First-principles data

Compound; Symmetry; System; Theory; Remark; Result
Cu2CdMn(AsO4)2; C2/m; -; r2SCAN+U; -; net magnetic moment 0.00 μB per atom
TiTa2O7; P63/mmc; -; r2SCAN+rVV10; -; volume 13.2 Å³ per atom
(H3O)Fe2O(AsF6)4F; #31; -; r2SCAN+U+rVV10; -; volume 12.5 Å³ per atom
CuScTcS4; #44; -; r²SCAN; -; net magnetic moment 0.00 μB per atom
Cu3Ga5P2Se6; #217; (321) surface; r2SCAN+rVV10; may be polar; surface energy 0.92 J/m²
V3MnFe2; #164; -; r²SCAN; -; "largest atomic moment 2.89 μB; magnetisation 0.28 T; size of the spin polarisation at Fermi level 61 %"
ZrTiCr2Ge2; Pmn21; -; r²SCAN; -; bulk modulus 118 GPa
YNi4PSe4; #143; -; r2SCAN+rVV10; the magnetic order is undecided; net magnetic moment 0.08 μB per atom
CoGa3O6; #187; -; HSE; -; computed band gap 2.52 eV
IrWSe5; #4; -; r2SCAN+rVV10; the magnetic order is undecided; net magnetic moment 0.01 μB per atom
CsBePO3F2; #198; -; r²SCAN; -; volume 15.6 Å³ per atom
CeNb2Sb4; #11; -; r2SCAN+rVV10; -; volume 25.1 Å³ per atom